DFT results

At the r2SCAN level, silicon on the antimony site complexed with a vacant antimony site in zinc blende GaSb (charge +2, Cs symmetry) shows an average Si–Ga bond length (4 bonds of the defect Si, 64-site supercell, single k-point) of 2.419 angstrom and a total spin moment m_spin of 0 μ_B.